Simulation summary

Task: estimate the DFT-LDA result for CSi₄(110) (C2/m, no. 12) (7.1 Å thick film).
Answer: WF 4.63 eV

Task: estimate the PBE+D3(BJ) result for HfSn₃S₄Se₄ (Pm, no. 6) (remark: doubtful).
Answer: direction-averaged hole mass mh (harmonic mean) 0.496 mₑ

Q: What does DFT (r2SCAN) give for ScIn₂Cu₃O₆(010) (C2/m, no. 12) (4.9 Å thick film)?
A: The ionization energy is 4.55 eV.

Q: What does DFT (PBEsol) give for C40 molybdenum disilicide(0001) (13.1 Å thick film)?
A: The WF is 4.26 eV.
Experimentally, MoSi2 (I4/mmm) has a work function of 4.5 eV (approximate mid-value of reported values).

Q: What does MACE-MPA-0 (machine-learned potential) give for MnSb₄ (P1̄, no. 2)?
A: The bulk modulus K is 34 GPa.

Task: estimate the DFT-LDA result for SrPtAs (P6₃/mmc, no. 194) (remark: doubtful).
Answer: electronic density of states near the Fermi level (within about 0.4 eV) 0.540 states/eV per atom

Q: What does PBE+D3 give for a freestanding sheet of Mg₂ZnCl₆ (C2/m, no. 12) (1L)?
A: The ionization energy is 7.90 eV.

Q: What does SevenNet-0 (machine-learned potential) give for a neutral vacancy on the Zr sublattice in ZrTi₃N₄ (Pm3̄m, no. 221) (relative to the pure elements, supercell of 32 atoms)?
A: The formation energy is 3.58 eV.